DFT results

* F<sub>6</sub>K<sub>2</sub>NaTl (Fm-3m, No. 225): DFT-HSE06 calculated minimum direct band gap 5.70 eV, bandgap calculated with spin–orbit coupling (SOC) 5.68 eV, calculated smallest same-k valence-to-conduction gap with SOC 5.68 eV
* Y2CuZn3Ga4 (P-4m2): DFT-r2SCAN elastic stiffness constant C<sub>11</sub> 148 GPa, elastic stiffness constant C<sub>12</sub> 41.0 GPa, elastic stiffness constant C<sub>13</sub> 74.9 GPa, elastic stiffness constant C<sub>33</sub> 134 GPa, elastic stiffness constant C<sub>44</sub> 49.9 GPa, elastic stiffness constant C<sub>66</sub> 48.0 GPa
* AgCs<sub>2</sub>MnS<sub>4</sub> (Fddd, No. 70): DFT-HSE06 calculated energy band gap 1.03 eV
* CsFeMo2O8 (P-3m1): r2SCAN + spin-orbit coupling magneto-crystalline anisotropy energy density K<sub>MCA</sub> 0.026 MJ/m³, magneto-crystalline anisotropy energy E<sub>MCA</sub> 0.037 meV per magnetic atom
* AcGaO<sub>5</sub>Sr<sub>2</sub> (I4/mcm, No. 140): r2SCAN shifted to the HSE06 gap refractive index perpendicular to the c axis at 589 nm 1.95, n<sub>c</sub>(589 nm) 1.96
* Ti2IrB2 (P4/mbm): DFT-r2SCAN titanium 3d occupation number per atom 2.8, Ti 3d-band center vs. E<sub>F</sub> (occupied states) -2.87 eV, iridium 5d occupation number per atom 7.8, Ir 5d-band center vs. E<sub>F</sub> (occupied states) -4.12 eV, boron 2p occupation number per atom 2.7, B 2p-band center vs. E<sub>F</sub> (occupied states) -4.02 eV
* Ag<sub>2</sub>Pd<sub>5</sub>Sn (I4/mmm, No. 139): DFT-r2SCAN modulus of elasticity in shear 48.7 GPa, elastic modulus (E) 132 GPa, negative ratio of transverse to axial strain 0.35, crystallographic density D<sub>x</sub> 11.2 g cm⁻³, bulk modulus B 150 GPa, elastic anisotropy index Aᵁ 1.6
* Ta4VRu3 (Pmmm): DFT-r2SCAN mean Bader effective charge Q<sub>B</sub> of Ta 0.88 e, mean Bader effective charge Q<sub>B</sub> of V 0.38 e, mean Bader effective charge Q<sub>B</sub> of Ru -1.30 e